* Ru(0001): cyclo[CCH₂CH₂CH(O)CHCH₂CH₂CH]* → cyclo[CCH(O)CH₂CH₂CCHCH₂CH₂]* + H*: optB88-vdW//rev-vdW-DF2 (remark: the same calculation in rev-vdW-DF2 missed its lab check) barrier height from the adsorbed reactant to the transition state 0.31 eV
* 4H-silicon carbide [P6₃mc], C-N pair (Cᵢ–Nᵢ), 4H polytype, charge -1, C1 symmetry, atom: the defect's C, with 2 C and 2 Si as neighbours: DFT-r2SCAN Einstein frequency along the stiffest axis (all other atoms fixed) 1125 cm⁻¹, middle principal Einstein frequency of the atom with the rest of the lattice held fixed 800 cm⁻¹, single-atom vibrational frequency in the softest direction with all other atoms frozen 563 cm⁻¹
* freestanding (001)-oriented HfO₂ thin film 6 cation layers thick, cut from the ferroelectric orthorhombic Pca2_1 phase, polarization along c, 1 NH₂⁻ adsorbed on the positive surface and 1 H⁺ on the negative surface per 26 Å² cell: r2SCAN+rVV10 (remark: not checked against measurements; sensitive to the arrangement of H; the k-mesh can miss a band edge) surface ionization energy at the positive end of the polarization 5.11 eV, ionisation energy at the polarisation's negative face 6.40 eV, depth of the conduction band minimum below the vacuum level of the positive polar face 1.46 eV, EA of the negatively polarized surface 2.75 eV, calculated energy band gap (counting any surface states) 3.65 eV
* a-Al₂O₃ (7.2 OH/nm²), reaction OH* + APTES → C9H22NO3Si* + H2O (APTES = (3-aminopropyl)triethoxysilane), supercell area of 1.11 nm²: ωB97M-V//r2SCAN+rVV10 (remark: not checked against measurements; one patch of a glass that a learned potential made; the slab has a lower form) reaction energy from the separated reactants to the adsorbed products -1.59 eV, reaction energy to the fully separated products, referenced to the separated reactants -0.64 eV, reaction energy for desorption of the gaseous product 0.96 eV
* cubic YCu₄In [F4̄3m], r²SCAN geometry: r2SCAN with spin–orbit coupling + Boltzmann transport with a constant mean free path (remark: the same calculation in r2SCAN missed its lab check; its Fermi surface is small, so slight doping could change this greatly) ordinary low-field Hall coefficient RH at 295 K (negative for electrons) -3.98 ×10⁻¹⁰ m³/C
* reaction between adsorbed H₂O and one oxygen adatom giving 2 surface-bound OH species on the aluminum-terminated (110) face of Al₃Ta: r2SCAN+rVV10//rev-vdW-DF2 (remark: not checked against measurements) energy of reaction with all species adsorbed separately -0.84 eV
* In-Ga-O in the amorphous phase (In:Ga at. ratio 1:2), Ga atom (bonded to 5 O; 3.52 Å from the defect) at interstitial H (charge -1; as H on metal; nearest metals Ga at 1.8 Å, In at 1.9 Å, In at 2.7 Å, Ga at 2.9 Å and Ga at 3.4 Å): DFT-r2SCAN (remark: not checked against measurements; a learned potential made the glass; usually not the lowest form at this charge; without the cell's charged background, about 0.2 eV higher per unit of positive charge; with the core hole its sign may differ) initial-state ΔBE(Ga 1s) vs. the Ga mean in the defect-free film -0.10 eV, initial-state ΔBE(Ga 1s) vs. the same atom without the defect -0.12 eV
* gaseous aluminium trifluoride (AlF3), Al atom (bonded to 3 F), isolated gas-phase molecule: r2SCAN on r2SCAN+rVV10 geometries ground-state QTAIM charge of Al 2.50 e, Bader atomic charge q(Al) in the core-hole final state, hole charge counted 3.04 e